Q: What does DFT-HSE06 give for neutral Inᵢ in tetragonal Al₂As₆In₅P in I4̄m2, No. 119 (28-atom supercell, referenced to the pure elements) (remark: doubtful: it includes the strain energy of another functional's geometry)?
A: The formation energy E_f is 3.2 eV.

Task: estimate the optB88-vdW result for Pt substituting for Cu in Ti3Cu2Al in P4/mmm (1 in 8).
Answer: density of states within about 0.4 eV of the Fermi energy 1.065 states/eV per atom

Task: estimate the DFT-PBEsol result for CoTeO3 in Pnma (remark: not the ground state).
Answer: E_form -0.9 eV per atom

Task: estimate the TASK result for the (110) tetragonal Ir₈Nb surface in I4/mmm, No. 139 (t_film = 17.4 Å).
Answer: workfunction 4.9 eV

Q: What does BEEF-vdW give for monoclinic F₈InPd₂ in C2/m, No. 12?
A: The density of states within about 0.4 eV of the Fermi energy is 0.237 states/eV per atom.

Task: estimate the TM result for O_C in niobium gallium carbide MAX phase in P6₃/mmc, No. 194 (sublattice concentration 1/8).
Answer: density of states within about 0.4 eV of the Fermi energy 0.435 states/eV per atom

Q: What does DFT-r2SCAN give for P substituting for C in tetragonal YC2 in I4/mmm (1 in 16)?
A: The lattice parameter a is 3.699 angstrom, the lattice parameter c is 6.298 angstrom, the mean dopant–nearest-neighbour distance is 1.699 angstrom and the change in average atomic volume is 3.126 %.

Q: What does HLE16 give for N_O (site 3 of 6) in alpha-CuI₂O₆ (sublattice concentration 1/24) (remark: doubtful: the moment doesn't fit the electron count, so bands are partly filled on this k-mesh)?
A: The total spin moment per cell is 2.012 μ_B and the largest on-site spin moment is 1.031 μ_B.

Task: estimate the DFT-HSE06 result for Re_Ti in titanium(IV) oxide-II (sublattice concentration 1/8) (remark: doubtful).
Answer: substitution energy E_sub 5.7 eV

Task: estimate the DFT-r2SCAN result for neutral V_Ni in hexagonal Ni₂SbSn in P6̄m2, No. 187 (calculated in a cell of 32 atoms).
Answer: average outward movement of the atoms coordinating the defect site -0.021 angstrom and largest host-atom relaxation distance 0.065 angstrom

Task: estimate the DFT-HSE06 result for Al substituting for Mg in MgRh4Zn2In in P4/mmm (1 in 4).
Answer: substitution energy E_sub -1.8 eV

Q: What does SG4 give for the (101) tetragonal AgPd₅Zn₄ surface in P4/mmm, No. 123 (t_film = 11.4 Å)?
A: The workfunction is 4.1 eV.

Task: estimate the HISS result for tetragonal Cl₄HNa₅ in I4/mmm, No. 139.
Answer: calculated bandgap 5.2 eV

Task: estimate the DFT-PBEsol result for monoclinic Li₃PSe₂Te₂ in Pc, No. 7.
Answer: hole effective mass (harmonic mean over directions) 0.955 m0, G_VRH 5.73 GPa, E_Hill 15.85 GPa, highest Gamma-point phonon wavenumber of the calculated cell 422.1 cm-1, ΔE_mix vs. Pmn21 Li₃PSe₄ and Pmn21 Li₃PTe₄ 4.372 meV/atom and Voigt-Reuss-Hill Poisson ratio ν_VRH 0.383

Task: estimate the GW (G₀W₀@r2SCAN) result for a neutral Se vacancy (site 8 of 8) in In5Ga3Se8 in Pm (32-atom cell).
Answer: calculated widest gap in the density of states around EF 0.928 eV and calculated HOMO-LUMO energy gap ΔEHL 0.928 eV

Task: estimate the PBEsol+D3 result for orthorhombic Cd₃HgS₂Se₂ in Amm2, No. 38 (remark: doubtful: it includes the strain energy of another functional's geometry).
Answer: E_form -0.5 eV per atom

Task: estimate the DFT-HSE06 result for a two-dimensional structure of rhombohedral lithium hexachloroiridate(IV) in R3̄, No. 148 (2-layer stack).
Answer: magnetization M 0.1 μB per atom

Task: estimate the DFT-r2SCAN result for the (100) surface of Ga5NAs4 in Imm2 (3.8 Å film).
Answer: average distance from each atom to its closest neighbor 2.179 angstrom, geometric slab thickness excluding atomic radii 3.157 angstrom and closest atom–atom distance 1.851 angstrom

Task: estimate the SevenNet-l3i5 (machine-learned potential) result for SrCa2Ni9 in R-3m.
Answer: Debye temperature (elastic) 357.1 K

Task: estimate the optB88-vdW result for a neutral S vacancy (site 5 of 9) in Hf4ZrS9Te in P3m1 (45-atom cell, from the pure elements) (remark: doubtful: it includes the strain energy of another functional's geometry).
Answer: formation energy E_f 4.6 eV

Task: estimate the DFT-PBEsol result for the (100) surface of Ta2NbMo5 in I4/mmm (4.5 Å film).
Answer: surface energy 3.0 J m-2

Task: estimate the CAM-B3LYP result for La2Sn2O7 in Fd-3m.
Answer: calculated widest gap in the density of states around EF 7.505 eV and calculated HOMO-LUMO energy gap ΔEHL 7.505 eV
Experiment gives it an optical gap of 3.93 eV (cubic, hydrothermal powder, 13 nm crystallites, from absorption edge, UV-vis diffuse reflectance).

Task: estimate the DFT-HSE06 result for neutral V_In (next to 4 As) in trigonal Al₃As₄In₃N₂ in P3m1, No. 156 (calculated in a cell of 36 atoms).
Answer: density of states within about 0.4 eV of the Fermi energy 0.173 states/eV per atom

Q: What does r2SCAN-L give for Nb_Ti (15-fold site) in orthorhombic Pt₂Si₃Ti₃ in Cmcm, No. 63 (sublattice concentration 1/18) (remark: doubtful: it includes the strain energy of another functional's geometry)?
A: The substitution energy E_sub is 0.3 eV.

Q: What does r2SCAN-L give for Nb4SeS7 in P3m1?
A: The density of states within about 0.4 eV of the Fermi energy is 0.544 states/eV per atom.

Task: estimate the DFT-HSE06 result for neutral Oᵢ in monoclinic C₃N₂Zr₈ in C2/m, No. 12 (26-atom supercell, referenced to the pure elements) (remark: doubtful: it includes the strain energy of another functional's geometry).
Answer: formation energy E_f -5.6 eV

Q: What does rVV10 give for Hf2TaSe6 in R-3?
A: The density of states within about 0.2 eV of the Fermi energy is 0.435 states/eV per atom, the G_VRH is 24.94 GPa, the E_Hill is 61.54 GPa, the elastic stiffness coefficient c11 is 115.7 GPa, the elastic stiffness coefficient c12 is 25.37 GPa and the elastic stiffness coefficient c13 is 12.69 GPa.

Q: What does r2SCAN+SOC give for Zr_Hf in tetragonal GeHf₄Si in P4/mcc, No. 124 (sublattice concentration 1/16)?
A: The density of states within about 0.4 eV of the Fermi energy is 0.408 states/eV per atom.

Task: estimate the DFT-HSE06 result for Au_Hg in monoclinic Ga₂HgS₂Se₂ in C2, No. 5 (sublattice concentration 1/5).
Answer: calculated widest gap in the density of states around EF 0.954 eV, calculated HOMO-LUMO energy gap ΔEHL 0.573 eV, total spin moment per cell 1 μ_B and largest on-site spin moment 0.270 μ_B

Task: estimate the GAM result for neutral Fᵢ in orthorhombic perovskite O₃ScV (calculated in a cell of 40 atoms).
Answer: total spin moment per cell 15 μ_B and largest on-site spin moment 1.905 μ_B

Task: estimate the PET-MAD-S 1.6 (machine-learned potential) result for orthorhombic RaS₄Sr₃ in Cmmm, No. 65.
Answer: incompressibility 53 GPa

Q: What does DFT-HSE06 give for SrBiCuS3 in Cmcm?
A: The lowest photon energy hν with α ≥ 10 μm⁻¹ is 2.999 eV, the optical reflectance for 589 nm light is 24.93 %, the refractive index at 589 nm is 2.994, the extinction coefficient at 589 nm is 0.000, the refractive index at 193 nm is 1.979 and the extinction coefficient at 193 nm is 2.523.